DFT results

compound  symmetry  case  functional  remark  result
SrCr2As2  I4/mmm  neutral Cr vacancy, relative to the pure elements, supercell of 25 atoms  HSE  not the ground state; doubtful: it includes the strain energy of another functional's geometry  energy of formation -0.34 eV
(100)-oriented CaMg5La2 surface  I4/mmm  9.9 Å thin film  r²SCAN  doubtful: the cells may differ in a second way, such as a distortion that only some of them made, so their differences needn't come from the stated change  average DOS within approximately ±0.2 eV of the Fermi level 1.023 states/eV per atom
(100)-oriented ordered PbSe0.8Te0.2 surface  I4/mmm  8.7 Å thin film  HSE  -  valence band maximum below the vacuum level 4.89 eV
(110)-oriented BaCuBi surface  I4_1md  5.0 Å thin film  HISS  -  electron affinity χ 3.09 eV
Pb2CdO2I2  C2/m  freestanding sheet, 2 monolayers  rVV10  -  cleavage energy Ecl 0.44 J/m^2
Sc3IrGa2Al3  P-62m  -  PET-OMat-S (machine-learned potential)  -  bulk modulus B 99 GPa
(11-20)-oriented CsSmS2 surface  R-3m  4.2 Å thin film  HSE  -  magnetic moment per atom 1.25 μB/atom
TaReS4  P-1  Cl substituting for S (site 3 of 4), 1 in 24  optB88-vdW  -  average DOS within approximately ±0.4 eV of the Fermi level 0.272 states/eV per atom
MnFeAl2  -  film with its surfaces parallel to the (110) planes, around 8 angstroms thick, outermost iron swapped out for chromium  GGA-PBEsol  -  magnetic moment per atom 0.50 μB/atom
(010)-oriented SrRhBi surface  P2_1/m  11.3 Å thin film  HSEsol  -  calculated band gap Eg 0.00 eV
HfTiCu2Ge4  P4mm  Zr-for-Ti substitution, 1 out of 4  GGA-PBEsol  -  average DOS within approximately ±0.4 eV of the Fermi level 0.401 states/eV per atom
(101)-oriented CaFe2Si2 surface  I4/mmm  7.2 Å thin film  LDA  -  average DOS within approximately ±0.2 eV of the Fermi level 0.860 states/eV per atom; spin polarization near the Fermi level -20.19 %; maximum atom-resolved spin moment 1.745 Bohr magnetons